bixbyite-type In₂O₃(111) fluorinated to 10.1 F atoms/nm², surface In atom (bonded to 4 F and 3 O; 2.1 Å below the surface's top heavy atom) by r²SCAN on r²SCAN+rVV10 geometries (remark: one of several forms of this termination) => ground-state partial charge on In from Bader analysis 2.08 e, Bader charge of In with the core hole (hole charge included) 2.55 e
zinc-blende InP (space group F-43m), vacancy of P, charge -1 by DFT-r2SCAN (remark: the vacancy's electrons may be shared out unevenly) => mean Bader charge per atom for 4 In atoms lying 2.2 Å from the defect center 0.58 e, mean Bader charge per atom for 4 P atoms lying 3.8 Å from the defect center -0.82 e, mean Bader charge per atom for 8 P atoms lying 4.2 Å from the defect center -0.83 e, atoms-in-molecules (AIM) charge of one indium atom 5.0 Å from the defect's center 0.81 e